Simulation summary

Task: estimate the DFT-r2SCAN result for ordered Al$_{0.5}$Ga$_{1.5}$PN (I4/mmm, No. 139).
Answer: energy of formation 0.2 eV per atom

Task: estimate the DFT-r2SCAN result for vacancy-ordered double perovskite Rb2ZrCl6 (Fm-3m).
Answer: energy of formation -2.3 eV per atom

Task: estimate the DFT-HSE06 result for Cs$_{2}$TlVSe$_{4}$ (I$\bar{4}$2m, No. 121) (at 1 GPa).
Answer: theoretical smallest direct gap 2.427 eV

Task: estimate the DFT-PBEsol result for YTiIrZn (F-43m).
Answer: density of states within about 0.2 eV of the Fermi level 0.759 states/eV per atom, mean Fermi velocity 2.911 10⁵ m/s, Drude plasma energy (mean over directions) 3.417 eV and resistivity times mean free path, ρλ (mean over directions) 13.46 10⁻¹⁶ Ω m²